First-principles data

PBEsol predicts that Ti substituting for Al at the Σ5 (310)[001] symmetric tilt grain boundary in θ-CuAl2 (1.1 solute atoms per nm²) (remark: not checked against measurements; may include another fault beside the boundary) has a segregation energy from the same sort of site in bulk CuAl2 (negative if bound) (most stable site) of -0.44 eV.